Calculated properties

HSE06 gives Na on Ga's site in Ga7AlAs8 (F-43m) (an ordered alloy, on the 24g site with 4 As neighbours at a mean 2.46 Å, with the pure elements as reservoirs) (remark: a lower state may be missing; not checked against measurements) a defect formation energy E^f for a mid-gap Fermi level of 2.41 eV, a thermodynamically stable charge state at E_F = E_VBM + E_g/2 of -2 e, a charge-state 0 formation energy (E_F at the VB maximum) of 2.87 eV, a charge-state -1 formation energy (E_F at the VB maximum) of 3.19 eV and a charge-state -2 formation energy (E_F at the VB maximum) of 3.90 eV.